Simulation summary

At the DFT-r2SCAN level, Mg5Ag4Al4 in I4/m shows a bare Drude plasma energy of 5.79 eV, a minimum unscreened ħω_p over polarizations of 5.29 eV, a lowest plasmon frequency of 11.32 eV, a plasmonic quality factor −ε_1/ε_2 at 633 nm of 0.95, a total solar absorptance of an opaque surface of 19 % and a daylight transmittance of a 10 nm film of 16 %. According to DFT-r2SCAN, Co6IrPt in P-6m2 has an Ir magnetic moment of 0.74 μB and a Pt magnetic moment of 0.42 μB. According to r2SCAN+rVV10, K2CuVTe4 in Fddd has a calculated bandgap energy of 0.79 eV. According to r2SCAN+rVV10, La5GaTe8 in I-4 has a cell volume per atom of 32.2 Å^3/atom.